Simulation summary

1. AlSeBr (P63mc): r2SCAN+rVV10 bulk modulus 26 GPa
2. magnesium indium selenide (MgIn2Se4) (R-3m): MPB, on r2SCAN with the gap of HSE06 (remark: the shortest wavelength that was tried) shortest wavelength at which a waveguide's dispersion is anomalous 988 nm